Relaxed structures from a DFT study of Cr on Ge's site at the Lomer edge dislocation in Ge (Fd-3m)

They can include metastable forms and reference structures, such as a clean host or a free molecule. Learned potentials proposed many of the starting structures, and made any amorphous part.

The defect in the dipole's cell (CrGe559, net moment 2 μB), relaxed in r2SCAN:
560
Lattice="19.962 -20.1924 -2.0262 19.9653 20.1924 1.9898 0 0 16.0607" pbc="T T T"
Ge 20.047 -18.035 -0.017
Ge 22.152 -16.59 -0.021
Ge 18.168 -16.55 -0.018
Ge 20.486 -12.271 -0.019
Ge 24.499 -12.271 -0.024
Ge 16.583 -12.211 -0.014
Ge 12.653 -12.086 -0.012
Ge 10.639 -10.762 -0.01
Ge 14.657 -10.764 -0.014
Ge 18.556 -10.793 -0.016
Ge 22.496 -10.821 -0.022
Ge 26.567 -10.847 -0.026
Ge 8.645 -6.772 -0.009
Ge 12.64 -6.773 -0.012
Ge 16.517 -6.609 -0.014
Ge 20.392 -6.492 -0.02
Ge 24.426 -6.452 -0.024
Ge 28.559 -6.306 -0.027
Ge 32.665 -6.307 -0.029
Ge 10.643 -5.475 -0.01
Ge 6.783 -5.264 -0.007
Ge 14.505 -5.266 -0.013
Ge 18.353 -5.058 -0.017
Ge 22.333 -5.034 -0.02
Ge 26.399 -4.956 -0.025
Ge 34.829 -4.962 -0.028
Ge 30.611 -4.775 -0.028
Ge 9.399 -1.31 -0.01
Ge 11.891 -1.313 -0.011
Ge 5.641 -0.816 -0.004
Ge 15.652 -0.822 -0.017
Ge 1.607 -0.744 0
Ge 19.685 -0.747 -0.018
Ge 23.726 -0.694 -0.021
Ge 37.495 -0.691 -0.033
Ge 27.83 -0.554 -0.024
Ge 33.389 -0.553 -0.03
Ge 19.685 -19.443 1.99
Ge 22.333 -15.156 1.987
Ge 18.353 -15.132 1.99
Ge 20.391 -13.699 1.988
Ge 24.423 -13.738 1.984
Ge 16.514 -13.582 1.994
Ge 10.634 -9.425 1.997
Ge 14.656 -9.424 1.994
Ge 18.555 -9.399 1.992
Ge 22.496 -9.368 1.985
Ge 26.567 -9.343 1.982
Ge 30.605 -9.335 1.979
Ge 8.618 -8.101 1.999
Ge 12.65 -8.103 1.995
Ge 16.582 -7.98 1.993
Ge 20.484 -7.92 1.989
Ge 24.498 -7.919 1.984
Ge 28.58 -7.826 1.981
Ge 10.643 -4.174 1.997
Ge 6.87 -3.903 1.999
Ge 14.419 -3.905 1.995
Ge 18.17 -3.641 1.989
Ge 22.153 -3.6 1.986
Ge 26.268 -3.494 1.983
Ge 34.955 -3.495 1.977
Ge 30.612 -3.238 1.98
Ge 8.873 -2.597 1.998
Ge 12.416 -2.601 1.997
Ge 5.197 -2.212 2.004
Ge 16.096 -2.219 1.992
Ge 20.047 -2.155 1.99
Ge 24.068 -2.111 1.987
Ge 37.153 -2.113 1.973
Ge 28.239 -1.97 1.983
Ge 32.983 -1.971 1.976
Ge 8.276 1.974 2.001
Ge 13.014 1.969 1.994
Ge 4.106 2.114 2.006
Ge 17.185 2.111 1.99
Ge 21.206 2.156 1.987
Ge 25.156 2.22 1.985
Ge 36.061 2.222 1.975
Ge 28.835 2.603 1.98
Ge 32.379 2.6 1.98
Ge 10.644 3.241 1.998
Ge 6.303 3.497 2.001
Ge 14.985 3.493 1.994
Ge 19.099 3.6 1.99
Ge 23.082 3.642 1.988
Ge 26.831 3.907 1.982
Ge 34.381 3.905 1.978
Ge 30.607 4.176 1.98
Ge 8.619 7.828 1.999
Ge 12.67 7.827 1.996
Ge 16.742 7.903 1.984
Ge 20.763 7.921 1.986
Ge 24.665 7.979 1.982
Ge 28.591 8.107 1.983
Ge 10.644 9.336 1.997
Ge 14.683 9.342 1.994
Ge 18.738 9.353 1.993
Ge 22.693 9.402 1.992
Ge 26.585 9.43 1.985
Ge 24.733 13.589 1.986
Ge 16.843 13.733 2.003
Ge 20.911 13.722 1.989
Ge 18.939 15.152 1.989
Ge 22.918 15.166 1.967
Ge 20.047 -18.034 3.997
Ge 22.152 -16.59 3.994
Ge 18.169 -16.549 3.998
Ge 20.486 -12.271 3.996
Ge 24.499 -12.27 3.991
Ge 16.583 -12.211 4.001
Ge 12.654 -12.086 4.002
Ge 10.64 -10.762 4.004
Ge 14.658 -10.764 4.001
Ge 18.556 -10.793 3.999
Ge 22.496 -10.821 3.993
Ge 26.568 -10.847 3.99
Ge 8.645 -6.772 4.007
Ge 12.64 -6.772 4.002
Ge 16.517 -6.609 4
Ge 20.392 -6.492 3.995
Ge 24.426 -6.452 3.991
Ge 28.558 -6.306 3.989
Ge 32.664 -6.307 3.985
Ge 10.643 -5.475 4.005
Ge 6.782 -5.264 4.007
Ge 14.505 -5.266 4.002
Ge 18.353 -5.058 3.998
Ge 22.333 -5.034 3.994
Ge 26.399 -4.956 3.99
Ge 34.827 -4.962 3.981
Ge 30.611 -4.775 3.986
Ge 9.399 -1.31 4.006
Ge 11.891 -1.313 4.005
Ge 5.641 -0.816 4.012
Ge 15.652 -0.822 3.999
Ge 1.607 -0.745 4.012
Ge 19.685 -0.747 3.997
Ge 23.725 -0.694 3.994
Ge 37.494 -0.692 3.979
Ge 27.83 -0.554 3.991
Ge 33.389 -0.553 3.983
Ge 7.868 0.558 4.01
Ge 13.423 0.554 4.002
Ge 3.763 0.696 4.013
Ge 17.527 0.694 3.998
Ge 21.568 0.748 3.995
Ge 25.601 0.823 3.993
Ge 35.618 0.824 3.982
Ge 29.361 1.314 3.988
Ge 31.853 1.312 3.987
Ge 10.645 4.777 4.005
Ge 6.436 4.959 4.009
Ge 14.854 4.955 4.002
Ge 18.921 5.034 3.997
Ge 22.897 5.059 3.995
Ge 26.744 5.268 3.99
Ge 34.468 5.267 3.985
Ge 30.607 5.478 3.987
Ge 8.593 6.31 4.007
Ge 12.696 6.308 4.004
Ge 16.826 6.449 4.001
Ge 20.859 6.496 3.997
Ge 24.732 6.612 3.992
Ge 28.609 6.775 3.989
Ge 32.604 6.775 3.985
Ge 14.679 10.846 4.003
Ge 18.76 10.778 4.007
Ge 22.622 10.811 3.99
Ge 26.57 10.775 3.99
Ge 16.767 12.247 4.003
Ge 24.629 12.212 3.991
Cr 20.705 12.308 3.992
Ge 12.668 12.366 4.004
Ge 19.107 16.59 3.999
Ge 23.093 16.558 3.996
Ge 21.21 18.038 3.996
Ge 19.684 -19.441 6.005
Ge 22.333 -15.155 6.002
Ge 18.352 -15.131 6.005
Ge 20.391 -13.698 6.003
Ge 24.424 -13.737 5.999
Ge 16.514 -13.582 6.009
Ge 10.641 -9.427 6.012
Ge 14.659 -9.425 6.009
Ge 18.557 -9.399 6.007
Ge 22.498 -9.368 6.001
Ge 26.569 -9.342 5.998
Ge 30.61 -9.333 5.995
Ge 8.627 -8.104 6.013
Ge 12.654 -8.103 6.01
Ge 16.584 -7.98 6.008
Ge 20.486 -7.919 6.004
Ge 24.499 -7.919 5.999
Ge 28.583 -7.826 5.996
Ge 10.644 -4.174 6.013
Ge 6.87 -3.901 6.014
Ge 14.42 -3.905 6.01
Ge 18.17 -3.641 6.005
Ge 22.153 -3.6 6.002
Ge 26.268 -3.494 5.998
Ge 34.953 -3.497 5.989
Ge 30.611 -3.239 5.994
Ge 8.873 -2.598 6.013
Ge 12.417 -2.602 6.012
Ge 5.203 -2.205 6.026
Ge 16.096 -2.219 6.007
Ge 20.047 -2.155 6.005
Ge 24.068 -2.111 6.002
Ge 37.147 -2.108 5.986
Ge 28.239 -1.97 5.998
Ge 32.981 -1.97 5.99
Ge 8.277 1.974 6.017
Ge 13.014 1.969 6.009
Ge 4.107 2.114 6.021
Ge 17.185 2.111 6.006
Ge 21.206 2.156 6.003
Ge 25.156 2.22 6
Ge 36.061 2.222 5.989
Ge 28.835 2.603 5.995
Ge 32.379 2.6 5.994
Ge 10.645 3.241 6.013
Ge 6.304 3.497 6.017
Ge 14.985 3.493 6.01
Ge 19.1 3.6 6.005
Ge 23.082 3.642 6.002
Ge 26.831 3.906 5.997
Ge 34.381 3.905 5.993
Ge 30.607 4.176 5.995
Ge 8.62 7.829 6.014
Ge 12.67 7.827 6.012
Ge 16.74 7.902 6.018
Ge 20.763 7.92 6.007
Ge 24.663 7.98 6
Ge 28.592 8.107 5.995
Ge 10.645 9.336 6.014
Ge 14.683 9.343 6.012
Ge 18.737 9.349 6.014
Ge 22.691 9.403 5.993
Ge 26.586 9.429 5.995
Ge 24.731 13.589 5.995
Ge 16.84 13.734 6.002
Ge 20.901 13.717 6.001
Ge 18.936 15.153 6.007
Ge 22.912 15.161 6.021
Ge 20.047 -18.033 8.013
Ge 22.152 -16.589 8.009
Ge 18.168 -16.549 8.012
Ge 20.487 -12.271 8.012
Ge 24.5 -12.27 8.007
Ge 16.584 -12.211 8.016
Ge 12.655 -12.086 8.018
Ge 10.641 -10.763 8.02
Ge 14.659 -10.764 8.016
Ge 18.556 -10.793 8.014
Ge 22.497 -10.821 8.008
Ge 26.568 -10.847 8.005
Ge 8.644 -6.773 8.021
Ge 12.64 -6.772 8.018
Ge 16.517 -6.609 8.016
Ge 20.392 -6.492 8.011
Ge 24.426 -6.452 8.007
Ge 28.558 -6.306 8.004
Ge 32.662 -6.307 8.001
Ge 10.641 -5.476 8.02
Ge 6.781 -5.264 8.021
Ge 14.505 -5.267 8.017
Ge 18.353 -5.058 8.012
Ge 22.333 -5.034 8.01
Ge 26.398 -4.956 8.006
Ge 34.821 -4.957 7.999
Ge 30.61 -4.775 8.002
Ge 9.4 -1.31 8.021
Ge 11.892 -1.313 8.02
Ge 5.645 -0.812 8.032
Ge 15.652 -0.822 8.014
Ge 1.607 -0.743 8.03
Ge 19.685 -0.747 8.013
Ge 23.726 -0.694 8.01
Ge 37.495 -0.691 7.996
Ge 27.83 -0.555 8.006
Ge 33.389 -0.554 7.998
Ge 7.872 0.56 8.027
Ge 13.423 0.555 8.017
Ge 3.764 0.697 8.029
Ge 17.528 0.694 8.013
Ge 21.568 0.747 8.01
Ge 25.601 0.823 8.008
Ge 35.617 0.824 7.996
Ge 29.362 1.314 8.002
Ge 31.854 1.312 8.002
Ge 10.646 4.778 8.021
Ge 14.85 4.95 8.021
Ge 6.436 4.96 8.024
Ge 18.919 5.033 8.014
Ge 22.898 5.057 8.01
Ge 26.746 5.268 8.005
Ge 34.468 5.268 8
Ge 30.607 5.478 8.002
Ge 8.593 6.31 8.022
Ge 12.696 6.309 8.021
Ge 16.822 6.441 8.025
Ge 20.86 6.491 8.013
Ge 24.733 6.61 8.009
Ge 28.608 6.776 8.003
Ge 32.604 6.776 8
Ge 18.76 10.822 8.009
Ge 22.688 10.796 8.004
Ge 26.587 10.769 8.004
Ge 14.688 10.85 8.018
Ge 24.661 12.215 8.002
Ge 16.758 12.273 8.013
Ge 20.765 12.286 8.006
Ge 12.674 12.366 8.019
Ge 19.102 16.597 8.016
Ge 23.098 16.575 8.025
Ge 21.206 18.042 8.011
Ge 19.683 -19.441 10.02
Ge 22.333 -15.156 10.018
Ge 18.353 -15.132 10.021
Ge 20.391 -13.698 10.018
Ge 24.424 -13.737 10.014
Ge 16.514 -13.582 10.023
Ge 10.642 -9.426 10.027
Ge 14.659 -9.425 10.024
Ge 18.557 -9.399 10.022
Ge 22.498 -9.368 10.016
Ge 26.57 -9.342 10.013
Ge 30.61 -9.334 10.01
Ge 8.628 -8.103 10.029
Ge 12.654 -8.103 10.025
Ge 16.584 -7.98 10.023
Ge 20.486 -7.92 10.019
Ge 24.499 -7.919 10.014
Ge 28.583 -7.826 10.011
Ge 10.643 -4.175 10.027
Ge 6.871 -3.903 10.029
Ge 14.42 -3.906 10.025
Ge 18.17 -3.641 10.02
Ge 22.153 -3.6 10.017
Ge 26.268 -3.494 10.013
Ge 34.952 -3.495 10.007
Ge 30.61 -3.238 10.01
Ge 8.872 -2.597 10.028
Ge 12.417 -2.603 10.026
Ge 5.196 -2.215 10.034
Ge 16.096 -2.22 10.022
Ge 20.047 -2.156 10.02
Ge 24.068 -2.112 10.017
Ge 37.148 -2.11 10.003
Ge 28.239 -1.97 10.013
Ge 32.98 -1.97 10.007
Ge 8.281 1.977 10.032
Ge 13.014 1.967 10.026
Ge 4.107 2.115 10.036
Ge 17.185 2.11 10.021
Ge 21.206 2.155 10.018
Ge 25.156 2.22 10.016
Ge 36.061 2.221 10.005
Ge 28.836 2.602 10.01
Ge 32.379 2.6 10.009
Ge 10.646 3.243 10.029
Ge 6.305 3.498 10.032
Ge 14.984 3.49 10.029
Ge 19.1 3.599 10.022
Ge 23.082 3.641 10.019
Ge 26.832 3.906 10.012
Ge 34.381 3.905 10.007
Ge 30.607 4.177 10.009
Ge 8.621 7.829 10.03
Ge 12.673 7.829 10.028
Ge 16.755 7.92 10.023
Ge 20.766 7.921 10.018
Ge 24.665 7.983 10.014
Ge 28.594 8.106 10.011
Ge 10.646 9.337 10.028
Ge 14.686 9.345 10.025
Ge 18.757 9.372 10.02
Ge 22.693 9.403 10.014
Ge 26.59 9.429 10.012
Ge 24.735 13.584 10.012
Ge 16.831 13.738 10.023
Ge 20.861 13.703 10.024
Ge 22.9 15.138 10.018
Ge 18.92 15.16 10.02
Ge 20.047 -18.034 12.029
Ge 22.152 -16.59 12.024
Ge 18.168 -16.549 12.027
Ge 20.487 -12.271 12.027
Ge 24.5 -12.27 12.022
Ge 16.584 -12.211 12.031
Ge 12.655 -12.087 12.033
Ge 10.642 -10.763 12.035
Ge 14.659 -10.765 12.031
Ge 18.556 -10.794 12.029
Ge 22.497 -10.821 12.023
Ge 26.568 -10.847 12.02
Ge 8.645 -6.773 12.037
Ge 12.64 -6.772 12.033
Ge 16.517 -6.61 12.031
Ge 20.392 -6.492 12.026
Ge 24.426 -6.452 12.022
Ge 28.558 -6.307 12.019
Ge 32.663 -6.307 12.017
Ge 10.642 -5.475 12.035
Ge 6.781 -5.263 12.038
Ge 14.505 -5.267 12.033
Ge 18.353 -5.058 12.028
Ge 22.333 -5.035 12.025
Ge 26.399 -4.957 12.021
Ge 34.821 -4.957 12.015
Ge 30.61 -4.775 12.017
Ge 9.4 -1.31 12.035
Ge 11.891 -1.316 12.034
Ge 5.646 -0.812 12.036
Ge 15.652 -0.824 12.029
Ge 1.607 -0.742 12.044
Ge 19.685 -0.748 12.027
Ge 23.726 -0.694 12.025
Ge 37.495 -0.691 12.011
Ge 27.83 -0.555 12.021
Ge 33.389 -0.554 12.015
Ge 7.871 0.56 12.037
Ge 13.422 0.55 12.033
Ge 3.763 0.697 12.043
Ge 17.528 0.692 12.029
Ge 21.569 0.747 12.025
Ge 25.601 0.823 12.023
Ge 35.616 0.824 12.013
Ge 29.362 1.313 12.018
Ge 31.855 1.313 12.018
Ge 10.647 4.778 12.037
Ge 6.436 4.96 12.04
Ge 14.856 4.958 12.032
Ge 18.92 5.035 12.028
Ge 22.899 5.06 12.025
Ge 26.746 5.268 12.02
Ge 34.469 5.266 12.015
Ge 30.608 5.477 12.017
Ge 8.594 6.31 12.037
Ge 12.697 6.309 12.035
Ge 16.829 6.454 12.032
Ge 20.86 6.495 12.028
Ge 24.734 6.612 12.022
Ge 28.61 6.775 12.019
Ge 32.605 6.775 12.015
Ge 14.688 10.849 12.034
Ge 18.756 10.821 12.031
Ge 22.693 10.795 12.024
Ge 26.589 10.768 12.021
Ge 24.665 12.216 12.021
Ge 16.756 12.274 12.032
Ge 20.764 12.272 12.027
Ge 12.673 12.366 12.035
Ge 19.104 16.595 12.029
Ge 23.087 16.556 12.026
Ge 21.208 18.041 12.027
Ge 19.685 -19.443 14.036
Ge 22.333 -15.156 14.033
Ge 18.352 -15.132 14.036
Ge 20.391 -13.699 14.033
Ge 24.423 -13.738 14.029
Ge 16.514 -13.582 14.039
Ge 10.642 -9.427 14.042
Ge 14.659 -9.425 14.039
Ge 18.557 -9.399 14.037
Ge 22.498 -9.369 14.031
Ge 26.57 -9.342 14.027
Ge 30.61 -9.333 14.025
Ge 8.628 -8.104 14.044
Ge 12.654 -8.103 14.04
Ge 16.584 -7.98 14.039
Ge 20.486 -7.92 14.034
Ge 24.499 -7.919 14.029
Ge 28.583 -7.826 14.026
Ge 10.642 -4.175 14.043
Ge 6.869 -3.901 14.045
Ge 14.419 -3.906 14.04
Ge 18.17 -3.641 14.035
Ge 22.153 -3.601 14.032
Ge 26.269 -3.494 14.028
Ge 34.953 -3.497 14.025
Ge 30.611 -3.239 14.025
Ge 8.873 -2.598 14.043
Ge 12.416 -2.602 14.043
Ge 5.203 -2.204 14.042
Ge 16.096 -2.22 14.038
Ge 20.047 -2.156 14.035
Ge 24.069 -2.112 14.033
Ge 37.147 -2.108 14.02
Ge 28.239 -1.97 14.029
Ge 32.982 -1.97 14.023
Ge 8.276 1.974 14.046
Ge 13.013 1.967 14.038
Ge 17.184 2.111 14.035
Ge 21.206 2.155 14.032
Ge 25.156 2.22 14.031
Ge 36.06 2.222 14.021
Ge 28.836 2.602 14.025
Ge 32.379 2.601 14.026
Ge 10.644 3.241 14.043
Ge 6.303 3.498 14.047
Ge 14.983 3.49 14.037
Ge 19.1 3.599 14.035
Ge 23.082 3.642 14.032
Ge 26.833 3.906 14.027
Ge 34.38 3.906 14.023
Ge 30.607 4.177 14.025
Ge 8.621 7.829 14.045
Ge 12.673 7.829 14.042
Ge 16.756 7.921 14.04
Ge 20.767 7.921 14.036
Ge 24.666 7.983 14.03
Ge 28.594 8.106 14.027
Ge 10.646 9.337 14.044
Ge 14.686 9.345 14.042
Ge 18.757 9.373 14.043
Ge 22.693 9.403 14.033
Ge 26.59 9.429 14.029
Ge 24.736 13.584 14.031
Ge 16.832 13.738 14.042
Ge 20.862 13.704 14.03
Ge 22.901 15.138 14.033
Ge 18.92 15.16 14.037
Ge 4.107 2.114 14.052
Ge 13.423 0.554 16.047
Ge 17.528 0.694 16.043
Ge 21.569 0.747 16.04
Ge 25.601 0.823 16.039
Ge 35.617 0.824 16.028
Ge 29.361 1.314 16.033
Ge 31.853 1.312 16.033
Ge 14.85 4.95 16.043
Ge 18.919 5.033 16.042
Ge 22.898 5.058 16.04
Ge 26.746 5.267 16.034
Ge 34.468 5.267 16.031
Ge 30.606 5.478 16.033
Ge 12.695 6.308 16.049
Ge 16.821 6.442 16.039
Ge 20.859 6.492 16.042
Ge 24.733 6.61 16.035
Ge 28.608 6.777 16.035
Ge 32.603 6.776 16.031
Ge 14.689 10.85 16.049
Ge 22.689 10.796 16.043
Ge 26.588 10.769 16.037
Ge 24.662 12.215 16.04
Ge 20.767 12.287 16.048
Ge 19.102 16.597 16.042
Ge 23.099 16.577 16.024
Ge 21.207 18.042 16.041
Ge 7.867 0.559 16.054
Ge 3.762 0.697 16.059
Ge 10.645 4.777 16.05
Ge 6.435 4.96 16.055
Ge 8.593 6.309 16.052
Ge 18.762 10.823 16.055
Ge 16.759 12.273 16.051
Ge 12.674 12.366 16.051
